Within r2SCAN, monoclinic RuCo2NiSi8 (space group Cm, no. 8) (at 4 GPa) is found to have a density of states within about 0.4 eV of the Fermi energy of 0.315 states/eV per atom. hexagonal CuO (cupric oxide) (space group P63/mmc, no. 194) was studied in LDA (remark: doubtful), where its density of states within about 0.4 eV of the Fermi energy equals 0.903 states/eV per atom. Within PBEsol, orthorhombic ordered Ta0.25Nb0.75O2 (space group Cmmm, no. 65) (+1.8% shear strain between [010] and [100]) (remark: doubtful: this method may have relaxed the cell to another structure than the given one) is found to have a density of states within about 0.4 eV of the Fermi energy of 0.461 states/eV per atom. Mn2AuIn (space group P4/mmm) (-2% biaxial strain in the (110) plane) was studied in PBE, where its density of states within about 0.4 eV of the Fermi energy equals 0.590 states/eV per atom, its max. atomic spin moment ms equals 3.598 Bohr magnetons, its E_strained − E_unstrained equals 8.977 meV/atom and its average of the two in-plane principal stresses (tension taken as positive) equals -4.316 GPa. Within revTPSS, trigonal Ga2PCl (space group P3m1, no. 156) is found to have a density of states within about 0.4 eV of the Fermi energy of 0.151 states/eV per atom. Within LDA, orthorhombic Ir5NiGe3Si3 (space group Imm2, no. 44) is found to have a density of states within about 0.4 eV of the Fermi energy of 0.383 states/eV per atom. tetragonal Sn (tin) (space group P4/nmm, no. 129) (+1% uniaxial strain along [001]) was studied in LAK (remark: doubtful: it relaxed to a cell whose proportions differ from the given one's by over 8%), where its density of states within about 0.4 eV of the Fermi energy equals 0.585 states/eV per atom, its highest Gamma-point phonon wavenumber of the calculated cell equals 94.47 1/cm and its stress along the uniaxial loading direction (positive for tension) equals 1.002 GPa. hexagonal Cu3S2Se (space group P-6m2, no. 187) (+2.4% uniaxial strain along [0001]) was studied in LDA, where its density of states within about 0.4 eV of the Fermi energy equals 0.300 states/eV per atom, its E_strained − E_unstrained equals 4.692 meV/atom and its stress along the uniaxial loading direction (positive for tension) equals 3.640 GPa. Within PBE+D3(BJ), NbMo3S8 (space group Pmm2) (+3% uniaxial strain along [001]) is found to have a density of states within about 0.4 eV of the Fermi energy of 0.236 states/eV per atom, an E_strained − E_unstrained of 9.289 meV/atom and a stress along the uniaxial loading direction (positive for tension) of 5.757 GPa. TaNb4VN6 (space group P4/mmm) was studied in TPSS, where its density of states within about 0.4 eV of the Fermi energy equals 0.497 states/eV per atom, its spin polarization near the Fermi level equals 8.85 % and its max. atomic spin moment ms equals 1.153 Bohr magnetons. monoclinic W2Ta2Se7Te (space group Pm, no. 6) was studied in SCAN, where its density of states within about 0.4 eV of the Fermi energy equals 0.407 states/eV per atom. monoclinic RuCo3Si8 (space group C2/m, no. 12) (at 6 GPa) was studied in PBEsol, where its density of states within about 0.4 eV of the Fermi energy equals 0.386 states/eV per atom. Within PBEsol+U, Cu2CdSnO4 (space group P-31m) is found to have a density of states within about 0.4 eV of the Fermi energy of 0.135 states/eV per atom. monoclinic ordered Hf0.5Zr0.5N (space group C2/m, no. 12) (+3% uniaxial strain along [100]) was studied in PBE, where its density of states within about 0.4 eV of the Fermi energy equals 0.321 states/eV per atom, its E_strained − E_unstrained equals 10.45 meV/atom and its stress along the uniaxial loading direction (positive for tension) equals 9.486 GPa. Within r2SCAN, Nb3WO8 (space group Cmmm) (+1% biaxial strain in the (010) plane) is found to have a density of states within about 0.4 eV of the Fermi energy of 0.428 states/eV per atom, an E_strained − E_unstrained of 4.196 meV/atom and an average of the two in-plane principal stresses (tension taken as positive) of 5.933 GPa. Within PBE, tetragonal Sr2RuSnO6 (space group P4/mbm, no. 127) is found to have a density of states within about 0.4 eV of the Fermi energy of 0.276 states/eV per atom, a spin polarization near the Fermi level of -47.08 % and a max. atomic spin moment ms of 1.334 Bohr magnetons. NbMo2WSe8 (space group Pmm2) (+1.5% biaxial strain in the (010) plane) was studied in r²SCAN+D3(BJ), where its density of states within about 0.4 eV of the Fermi energy equals 0.304 states/eV per atom, its E_strained − E_unstrained equals 6.354 meV/atom and its average of the two in-plane principal stresses (tension taken as positive) equals 3.131 GPa. Within SCAN, orthorhombic TiHf2NbO8 (space group Pmmm, no. 47) (remark: doubtful) is found to have a density of states within about 0.4 eV of the Fermi energy of 0.233 states/eV per atom and a spin polarization near the Fermi level of 37.74 %. Y2Al2GeSi (space group C2/m) (-1.5% biaxial strain in the (100) plane) was studied in PBE, where its density of states within about 0.4 eV of the Fermi energy equals 0.317 states/eV per atom, its E_strained − E_unstrained equals 6.035 meV/atom and its average of the two in-plane principal stresses (tension taken as positive) equals -3.255 GPa. Zr3Al3C5 (space group P63/mmc) (+2% biaxial strain in the (0001) plane) was studied in PBEsol, where its density of states within about 0.4 eV of the Fermi energy equals 0.100 states/eV per atom, its E_strained − E_unstrained equals 14.10 meV/atom and its average of the two in-plane principal stresses (tension taken as positive) equals 9.079 GPa. E-phase TiNiSi (-1.5% biaxial strain in the (010) plane) was studied in PBE, where its density of states within about 0.4 eV of the Fermi energy equals 0.540 states/eV per atom. Within r²SCAN+D3(BJ), WReS4 (space group P21/m) (at 1 GPa) is found to have a density of states within about 0.4 eV of the Fermi energy of 0.299 states/eV per atom. orthorhombic MnFe2Pd4Pt5 (space group Pmm2, no. 25) (on the lattice of MnFe2Pd4Ni5) was studied in TPSS, where its density of states within about 0.4 eV of the Fermi energy equals 0.833 states/eV per atom, its spin polarization near the Fermi level equals -22.99 % and its max. atomic spin moment ms equals 3.547 Bohr magnetons. Hf2WMo3N6 (space group P3m1) (+0.8% uniaxial strain along [0001]) was studied in PBEsol, where its density of states within about 0.4 eV of the Fermi energy equals 0.389 states/eV per atom, its E_strained − E_unstrained equals 1.301 meV/atom and its stress along the uniaxial loading direction (positive for tension) equals 5.063 GPa. hexagonal ordered Ta0.5Nb0.5C (space group P-6, no. 174) was studied in AM05, where its density of states within about 0.4 eV of the Fermi energy equals 0.543 states/eV per atom. Within LDA, rhombohedral Pb3SiS8 (space group R-3m, no. 166) is found to have a density of states within about 0.4 eV of the Fermi energy of 0.315 states/eV per atom. Ta2NbV3N6 (space group P-6) (+2% biaxial strain in the (0001) plane) was studied in vdW-DF-C09 (remark: doubtful: the average over energy may be far from the value at the Fermi level itself, and can even change the other way), where its density of states within about 0.4 eV of the Fermi energy equals 0.240 states/eV per atom. tetragonal IrAgCuAl9 (space group P4mm, no. 99) (+1.5% biaxial strain in the (001) plane) was studied in PBEsol+SOC, where its density of states within about 0.4 eV of the Fermi energy equals 0.350 states/eV per atom. orthorhombic TaNbW2Se8 (space group Pmm2, no. 25) (-3.6% biaxial strain in the (010) plane) was studied in SCAN, where its density of states within about 0.4 eV of the Fermi energy equals 0.369 states/eV per atom. Within PBE, trigonal MoSn4S10 (space group P-3m1, no. 164) is found to have a density of states within about 0.4 eV of the Fermi energy of 0.221 states/eV per atom. Within PBEsol, Ge3Si8C (space group Cm) (-3% uniaxial strain along [100]) is found to have a density of states within about 0.4 eV of the Fermi energy of 0.096 states/eV per atom, an E_strained − E_unstrained of 3.746 meV/atom and a stress along the uniaxial loading direction (positive for tension) of -2.002 GPa. CoNi4Si10 (space group I4/mmm) (-3% uniaxial strain along [100], other dimensions held) was studied in LDA (remark: doubtful), where its density of states within about 0.4 eV of the Fermi energy equals 0.227 states/eV per atom.